1. CsY₅S₈ [C2/m]: HSE06 hybrid DFT (remark: doubtful: it includes the strain energy of another functional's geometry) heat of formation -2.26 eV per atom
2. Sr2Ca2MgCdP4 [Cm], +2% uniaxial strain along [100]: DFT (PBEsol) theoretical band-gap energy 1.00 eV